r2SCAN+rVV10 run on C8H8Ag2N6O11Zn [P-1, triclinic] finished: average Bader volume per Ag atom = 22.3 Å^3, average Bader volume per Zn atom = 9.0 Å^3, average Bader volume per C atom = 6.2 Å^3, average Bader volume per O atom = 16.1 Å^3, average Bader volume per N atom = 11.2 Å^3, average Bader volume per H atom = 1.5 Å^3
r²SCAN run on Cr3WV [Cmcm, orthorhombic] finished: average Bader volume per V atom = 10.6 Å^3, average Bader volume per W atom = 18.6 Å^3, average Bader volume per Cr atom = 12.2 Å^3
r²SCAN run on BaSr3Zn2 [P4mm] finished: average Bader volume per Ba atom = 39.3 Å^3, average Bader volume per Sr atom = 31.9 Å^3, average Bader volume per Zn atom = 49.2 Å^3
r²SCAN run on Pd4TiZrHfAs4 [Pm, monoclinic] finished: average Bader volume per Hf atom = 13.8 Å^3, average Bader volume per Zr atom = 13.7 Å^3, average Bader volume per Ti atom = 10.7 Å^3, average Bader volume per Pd atom = 18.1 Å^3, average Bader volume per As atom = 20.7 Å^3
r²SCAN run on ordered SrMg0.2Zn0.8 [P4/mmm, tetragonal] finished: average Bader volume per Sr atom = 22.8 Å^3, average Bader volume per Mg atom = 43.8 Å^3, average Bader volume per Zn atom = 37.3 Å^3
r²SCAN run on Pt4PdNb5 [P4/mmm, tetragonal] finished: average Bader volume per Nb atom = 13.5 Å^3, average Bader volume per Pd atom = 17.9 Å^3, average Bader volume per Pt atom = 19.0 Å^3
r2SCAN+U run on Mo3ScZnO8 [Cc, monoclinic] finished: average Bader volume per Zn atom = 10.9 Å^3, average Bader volume per Sc atom = 8.5 Å^3, average Bader volume per Mo atom = 11.2 Å^3, average Bader volume per O atom = 13.1 Å^3
r²SCAN run on Ga3Pt4ScCa2 [P-4m2, tetragonal] finished: average Bader volume per Ca atom = 13.7 Å^3, average Bader volume per Sc atom = 11.0 Å^3, average Bader volume per Pt atom = 26.7 Å^3, average Bader volume per Ga atom = 15.7 Å^3
r²SCAN run on Sc4Ru3Rh [I4/mmm] finished: average Bader volume per Sc atom = 10.0 Å^3, average Bader volume per Ru atom = 22.6 Å^3, average Bader volume per Rh atom = 22.6 Å^3
r²SCAN run on Zn4Au3Ag2 [C2/m, monoclinic] finished: average Bader volume per Ag atom = 16.6 Å^3, average Bader volume per Au atom = 20.4 Å^3, average Bader volume per Zn atom = 12.1 Å^3
r²SCAN run on HoRh2Ge2 [I4/mmm] finished: average Bader volume per Ho atom = 16.2 Å^3, average Bader volume per Rh atom = 18.4 Å^3, average Bader volume per Ge atom = 16.5 Å^3
r²SCAN run on Cd2TlNaO4 [I4/mmm, tetragonal] finished: average Bader volume per Na atom = 7.5 Å^3, average Bader volume per Tl atom = 15.6 Å^3, average Bader volume per Cd atom = 14.3 Å^3, average Bader volume per O atom = 13.2 Å^3
r2SCAN+rVV10 run on Pu3ScK4S8 [R-3m, rhombohedral] finished: average Bader volume per K atom = 20.8 Å^3, average Bader volume per Sc atom = 10.7 Å^3, average Bader volume per Pu atom = 20.6 Å^3, average Bader volume per S atom = 32.0 Å^3
r2SCAN+U+rVV10 run on Cu2CdTe3O8Cl2 [P2/c] finished: average Bader volume per Cu atom = 10.9 Å^3, average Bader volume per Cd atom = 15.8 Å^3, average Bader volume per Te atom = 18.7 Å^3, average Bader volume per Cl atom = 28.8 Å^3, average Bader volume per O atom = 13.8 Å^3
r²SCAN run on Co4HfAs2 [P42/mnm, tetragonal] finished: average Bader volume per Hf atom = 13.7 Å^3, average Bader volume per Co atom = 11.2 Å^3, average Bader volume per As atom = 16.9 Å^3
r²SCAN run on HfTi2Ni4As4 [Pm] finished: average Bader volume per Hf atom = 13.2 Å^3, average Bader volume per Ti atom = 10.3 Å^3, average Bader volume per Ni atom = 12.7 Å^3, average Bader volume per As atom = 20.1 Å^3
r²SCAN run on Y3CoAl [C2/m] finished: average Bader volume per Y atom = 20.0 Å^3, average Bader volume per Co atom = 28.9 Å^3, average Bader volume per Al atom = 35.4 Å^3
r²SCAN run on GaPtRuNb [I-4m2, tetragonal] finished: average Bader volume per Nb atom = 12.4 Å^3, average Bader volume per Ru atom = 16.7 Å^3, average Bader volume per Pt atom = 19.0 Å^3, average Bader volume per Ga atom = 12.3 Å^3
r²SCAN run on Al2Mg3N4 [C2/c, monoclinic] finished: average Bader volume per Mg atom = 5.0 Å^3, average Bader volume per Al atom = 3.7 Å^3, average Bader volume per N atom = 18.6 Å^3
r²SCAN run on Tl3Eu [Pm-3m, cubic] finished: average Bader volume per Eu atom = 21.6 Å^3, average Bader volume per Tl atom = 30.9 Å^3
r²SCAN run on Mg3Ca4 [R-3, rhombohedral] finished: average Bader volume per Ca atom = 19.5 Å^3, average Bader volume per Mg atom = 50.6 Å^3
r²SCAN run on HfZrPd4Zn2 [P4/mmm] finished: average Bader volume per Hf atom = 12.8 Å^3, average Bader volume per Zr atom = 12.9 Å^3, average Bader volume per Pd atom = 19.3 Å^3, average Bader volume per Zn atom = 13.2 Å^3
r2SCAN+U run on Fe5CrP6O24 [R3, rhombohedral] finished: average Bader volume per Fe atom = 8.0 Å^3, average Bader volume per Cr atom = 7.6 Å^3, average Bader volume per P atom = 2.8 Å^3, average Bader volume per O atom = 14.9 Å^3
r2SCAN+rVV10 run on ordered Y2Se0.5S2.5 [Immm, orthorhombic] finished: average Bader volume per Y atom = 14.8 Å^3, average Bader volume per Se atom = 31.1 Å^3, average Bader volume per S atom = 31.0 Å^3
r2SCAN+U run on FeCoLaSrO6 [Cm, monoclinic] finished: average Bader volume per Sr atom = 14.8 Å^3, average Bader volume per La atom = 17.2 Å^3, average Bader volume per Co atom = 6.8 Å^3, average Bader volume per Fe atom = 6.9 Å^3, average Bader volume per O atom = 11.4 Å^3
r2SCAN+U run on Mn3LaCa2O9 [Pnma, orthorhombic] finished: average Bader volume per Ca atom = 11.3 Å^3, average Bader volume per La atom = 16.5 Å^3, average Bader volume per Mn atom = 6.8 Å^3, average Bader volume per O atom = 11.7 Å^3
r2SCAN+U run on LiFe(SeO3)2 [I-42d] finished: average Bader volume per Li atom = 3.2 Å^3, average Bader volume per Fe atom = 7.6 Å^3, average Bader volume per Se atom = 17.2 Å^3, average Bader volume per O atom = 15.4 Å^3
r2SCAN+rVV10 run on KGaAl2I8 [P-3] finished: average Bader volume per K atom = 28.9 Å^3, average Bader volume per Ga atom = 24.1 Å^3, average Bader volume per Al atom = 6.8 Å^3, average Bader volume per I atom = 53.6 Å^3
r²SCAN run on Ga2PdV [P4/mmm, tetragonal] finished: average Bader volume per V atom = 12.3 Å^3, average Bader volume per Pd atom = 16.1 Å^3, average Bader volume per Ga atom = 14.6 Å^3
r²SCAN run on HfFeZn2 [Cmcm] finished: average Bader volume per Hf atom = 15.2 Å^3, average Bader volume per Fe atom = 15.4 Å^3, average Bader volume per Zn atom = 15.4 Å^3
r²SCAN run on ZnFe3Nb2 [R-3m, rhombohedral] finished: average Bader volume per Nb atom = 15.4 Å^3, average Bader volume per Fe atom = 13.1 Å^3, average Bader volume per Zn atom = 12.8 Å^3
r²SCAN run on Ca2PdPt3 [R-3m] finished: average Bader volume per Ca atom = 13.0 Å^3, average Bader volume per Pd atom = 19.3 Å^3, average Bader volume per Pt atom = 22.3 Å^3